amorphous InGaZnO$_{4}$ quenched at 270 K/ps, O atom (bonded to 1 Ga and 2 Zn at 1.84 to 1.97 Å), defect-free, melt-quenched sample 2 by HSE06 on r²SCAN geometries (remark: such values missed their lab check; a learned potential made the glass; the sign means little, as η is near 1) -> C_Q (e²qQ/h) of ¹⁷O 3.65 MHz